crystal	functional	minimum adsorbate–surface I–Hf distance [Å]
I* on Si-terminated HfSi(210) (lattice constants b < c < a)	rev-vdW-DF2	2.77